Simulation summary

NbSnSe4, sheet by PBE → WF 5.4 eV
HfWTe₂Se₂, freestanding sheet by revPBE (remark: doubtful) → WF 4.8 eV
IrAsI, freestanding sheet, strained +1.5% along both in-plane axes by PBEsol (remark: doubtful) → WF 4.1 eV
MnPTe3, sheet by PBEsol → WF 4.6 eV